Calculated properties

At the r2SCAN+rVV10 level, the reaction Mg-O + HF → Mg-F + H-O of one molecule with one Mg-O bond in MgAl2O4 in the amorphous state (at one 2.12 Å bond picked for a low product, with the attacked Mg bonded to 5 O, and the leaving O to 1 Al and 3 Mg at angles of 83°, 88° and 128° to the bond, in the product) (remark: a learned potential made the glass; other bonds change too; the molecule falls apart with no barrier; the attacked bond doesn't fully break) shows a Mg–O distance for the scissile bond (attacked to departing atom) of 2.23 Å, a Mg–F_mol distance at the attacked Mg of 1.91 Å, a distance between the F of the molecule and the transferred H of 2.69 Å and a distance d(O–H) between the leaving and transferred atoms of 0.98 Å.